{"compound": "InGaAlTe4", "space_group": "I-4", "method": "PBEsol", "remark": "doubtful: the cell and its end members may not have kept one structure", "mixing enthalpy with respect to I-42m In2AlTe4 and I-42m Ga2AlTe4 [meV per atom]": -4.997}
{"compound": "Sb4STe5", "system": "P_Te (site 3 of 3) in a sheet, substituted fraction x = 1/10", "method": "HSE06", "remark": "doubtful", "net spin magnetic moment per cell [μ_B]": 0.500, "maximum site-projected spin moment [μ_B]": 0.137}
{"compound": "LaScCu4", "space_group": "Cmmm", "system": "Co_Cu, substituted fraction x = 1/16", "method": "optB88-vdW", "N(E) within ~0.4 eV of E_F [states/eV per atom]": 0.696}
{"compound": "Co2ZnSi", "space_group": "P4/mmm", "method": "PBEsol", "θ_D from the mean sound velocity [K]": 507.2}
{"compound": "HfTeSe4", "space_group": "C2/m", "system": "ultrathin sheet, 3-layer-thick film", "method": "rVV10", "cleavage energy E_cl [J m⁻²]": 0.4}
{"compound": "MnAl2Ge", "system": "thin film exposing the (001) face, ~8 Å thick, indexed on the ordered crystal's axes, outermost Al replaced by In", "method": "HSE06", "N(E) within ~0.2 eV of E_F [states/eV per atom]": 0.298, "spin polarization around the Fermi energy [%]": -20.97, "maximum site-projected spin moment [μ_B]": 3.555}
{"compound": "EuCuSb", "space_group": "P63/mmc", "system": "Cu_Sb (q = 0), 24-atom supercell", "method": "r2SCAN", "net spin magnetic moment per cell [μ_B]": 56.51, "maximum site-projected spin moment [μ_B]": 6.918}
{"compound": "CaVB4", "space_group": "P6/mmm", "system": "neutral B vacancy, 24-atom cell, from the pure elements", "method": "SOGGA", "formation energy [eV]": 3.0}
{"compound": "W2Au10Zn3Pd", "space_group": "Amm2", "method": "MACE-MPA-0 (machine-learned potential)", "VRH shear modulus G [GPa]": 23.94, "Young's modulus E in the Hill approximation [GPa]": 67.78, "highest phonon frequency at q = 0 for the cell used in the calculation [cm-1]": 162.2, "mixing enthalpy with respect to Fmmm WAu5Pd2 and Fmmm WAu5Zn2 [meV per atom]": -15.48, "VRH Poisson's ratio": 0.416, "longitudinal wave velocity of the polycrystalline aggregate [km s⁻¹]": 3.205}
{"compound": "YAg7Al5", "space_group": "C2", "system": "v_Ag (q = 0) (next to 5 Ag, 5 Al and 2 Y), 26-atom host supercell, chemical potentials taken from the elemental phases", "method": "MACE-MPA-0 (machine-learned potential)", "formation energy [eV]": 0.9}
{"compound": "Sc8C3N", "space_group": "R-3m", "system": "v_C (q = 0), 24-atom supercell", "method": "HSE03", "N(E) within ~0.4 eV of E_F [states/eV per atom]": 0.556}
{"compound": "mitrofanovite Pt3Te4", "space_group": "R-3m", "system": "Mo substituting for Pt (next to 3 Pt and 3 Te), 1 in 12", "method": "PBEsol", "substitutional energy [eV]": 1.5}
{"compound": "GeSi4C4Sn", "space_group": "Cm", "method": "r2SCAN", "length of lattice vector a [angstrom]": 5.566, "lattice parameter b [angstrom]": 17.91, "unit-cell parameter c [angstrom]": 3.106}
{"compound": "RhSbS", "space_group": "P213", "system": "(001) surface, 12.0 Å film", "method": "r2SCAN", "CBM depth below vacuum [eV]": 4.6}
{"compound": "Na2LiRhH6", "space_group": "Fm-3m", "system": "Pb_Li, substituted fraction x = 1/4", "method": "MACE-MPA-0 (machine-learned potential)", "remark": "doubtful", "substitutional energy [eV]": 2.8}
{"compound": "hexagonal WSi2", "system": "Au_W, substituted fraction x = 1/9", "method": "r2SCAN+SOC", "substitutional energy [eV]": 4.2}
{"compound": "MgCdZnSe3", "space_group": "Imm2", "system": "(010) slab, 6.2 Å thick film", "method": "HISS", "computed E_g^dir [eV]": 3.128}
{"compound": "Ti5VN3", "space_group": "Cmmm", "system": "C_N (site 4 of 4), substituted fraction x = 1/12", "method": "PBEsol", "substitutional energy [eV]": 2.2}
{"compound": "HfZrAg", "space_group": "P4/nmm", "method": "HSE06", "N(E) within ~0.2 eV of E_F [states/eV per atom]": 0.792}
{"compound": "Ag2Zn3Ga2", "space_group": "C2/m", "system": "(001) slab, 13.0 Å thick film", "method": "HSE06", "vacuum work function [eV]": 4.4}
{"compound": "TlHBr2", "space_group": "I4/mcm", "system": "(100) slab, 3.7 Å thick film", "method": "PBEsol", "specific surface energy [J m⁻²]": 0.1}
{"compound": "CaPd4Ge2", "space_group": "P42/mnm", "method": "PBEsol", "N(E) within ~0.4 eV of E_F [states/eV per atom]": 0.455}
{"compound": "HfTaNb2C4", "space_group": "R3m", "system": "O_C (next to 3 Hf and 3 Nb), substituted fraction x = 1/16", "method": "HSE06", "N(E) within ~0.4 eV of E_F [states/eV per atom]": 0.221}
{"compound": "Pb4SnSe2Te3", "space_group": "C2/m", "system": "(010) slab, 6.7 Å thick film", "method": "HISS", "computed E_gap [eV]": 0.0}